r²SCAN gives orthorhombic Cu3Ga5Y2 (space group Ibam, #72) a field gradient Vzz (Y) of 3.64 ×10²¹ V/m² and a field gradient's asymmetry (Y) of 0.13.

r²SCAN gives monoclinic Bi2Ge2O7 (space group C2/m, #12) an energy above hull of 48 meV/atom, a cohesive energy of 4.51 eV/atom, a density of 6.91 g/cm³ and a formation energy with spin-orbit coupling of -1.487 eV/atom.

r²SCAN predicts that hexagonal V (space group P63/mmc, #194) has a reflectance (450 nm) of 55 %, a reflectance (550 nm) of 63 %, a reflectance (633 nm) of 67 % and a reflectance (650 nm) of 67 %.

r²SCAN predicts that MgPd6Sb2 (space group P-62m) has a mean Bader basin volume (Mg) of 5.3 Å³, a mean Bader basin volume (Pd) of 18.2 Å³ and a mean Bader basin volume (Sb) of 17.6 Å³.